Calculated properties

| Compound | Symmetry | Method | VBM offset between the two spin channels [eV] | Fully spin-polarised energy range at the bottom of the conduction band [eV] |
|---|---|---|---|---|
| FrTcF6 | R-3m | r²SCAN | 2.64 | 0.92 |
| Sr2PtAmO6 | P21/c | r²SCAN | 0.47 | 1.58 |
| MgO$_6$PaU | P$\bar{3}$1c | r²SCAN | 1.53 | 0.01 |
| Ce$_2$K$_2$S$_6$V | C2/m | r²SCAN+rVV10 | 1.23 | 0.32 |
| CaPuCl6 | R-3 | r²SCAN+U | 0.40 | 1.08 |
| Ba$_4$Nb$_2$O$_{12}$Tc | R3m | r²SCAN | 1.57 | 0.33 |
| CmSiS$_3$ | P2$_1$/c | r²SCAN | 0.10 | 0.41 |
| C$_{17}$H$_{11}$CoN$_3$O$_4$ | Pc | r²SCAN+rVV10 | 0.12 | 0.06 |
| Cr$_8$FeS$_{16}$Zn$_3$ | R3m | r²SCAN | 0.64 | 0.03 |
| Cu$_3$F$_{10}$Fr$_4$ | C2/m | r²SCAN | 0.76 | 2.90 |
| KMnF$_4$ (potassium tetrafluoromanganate(III)) | P2$_1$/c | r²SCAN+U | 2.32 | 1.79 |
| Ac$_6$O$_{12}$Tc | R$\bar{3}$ | r²SCAN | 1.28 | 0.40 |
| Cl$_8$In$_2$PaPb | P2/m | r²SCAN+rVV10 | 1.07 | 0.31 |
| BaN$_8$Np$_3$Sr$_2$ | R3m | r²SCAN | 0.05 | 0.18 |
| CaCoNiO$_9$P$_2$ | Pm | r²SCAN+U | 0.20 | 0.07 |
| MgMn$_6$Nb$_4$O$_{18}$ | P3 | r²SCAN+U | 0.12 | 1.11 |
| EuNi$_2$O$_8$V$_2$ | R$\bar{3}$ | r²SCAN+U | 2.93 | 0.07 |
| FeK$_3$O$_8$V$_2$ | P$\bar{3}$m1 | r²SCAN+U | 0.09 | 1.61 |
| Rb2K3PuO6 | C2/m | r²SCAN+U | 0.06 | 0.25 |
| V2OF7 | Cm | r²SCAN+U+rVV10 | 2.04 | 0.19 |
| Rb2IrBr2F4 | I4/mmm | r²SCAN | 0.20 | 1.29 |
| K7Fe4Te8 | Cc | r²SCAN+rVV10 | 0.10 | 0.17 |
| Ba3ScUS6 | R-3c | r²SCAN+rVV10 | 2.12 | 0.37 |
| Cl$_4$EuRb$_2$ | I4/mmm | r²SCAN+rVV10 | 4.49 | 0.06 |